First-principles data

B6PBi3Sb2 (P3m1) by r2SCAN meta-GGA -> bulk modulus 96 GPa
tetragonal TaAg8 (I4/mmm) by DFT (PBEsol) -> bulk modulus 130 GPa
InGa3N4 (R3m) by PET-OMAD-S (machine-learned potential) -> bulk modulus 162 GPa
tetragonal Y2Pt4ZnGa3 (P-4m2) by SevenNet-0 (machine-learned potential) -> bulk modulus 128 GPa
triclinic Na2Mo2O7 (P-1) by SevenNet-0 (machine-learned potential) -> bulk modulus 41 GPa
hexagonal Mo4CuGeC2 (P-6m2) by HSE06 hybrid DFT -> bulk modulus 220 GPa
tetragonal MgLi2GeS4 (I-42m) by MACE-MPA-0 (machine-learned potential) -> bulk modulus 39 GPa
hexagonal Ti6Sn2As (P-62m) by DFT (PBEsol) -> bulk modulus 128 GPa
triclinic CdSnGe2P3As (P1) by MACE-MPA-0 (machine-learned potential) -> bulk modulus 39 GPa
Cr5Ni (Cmmm) by PET-OMat-S (machine-learned potential) -> bulk modulus 164 GPa
orthorhombic La2SbTe (Cmme) by r2SCAN meta-GGA -> bulk modulus 56 GPa
trigonal BaMoPO6 (P-31c) by PET-OMat-S (machine-learned potential) -> bulk modulus 111 GPa
trigonal Nb2Ti3Mo4 (P-3m1) by MACE-MPA-0 (machine-learned potential) -> bulk modulus 181 GPa
monoclinic Cr2Ta2C3 (C2/m) by r2SCAN meta-GGA -> bulk modulus 264 GPa
MgZrCuRh (P-42m) by r2SCAN meta-GGA -> bulk modulus 121 GPa
trigonal V5W4 (P-3m1) by PET-OMat-S (machine-learned potential) -> bulk modulus 226 GPa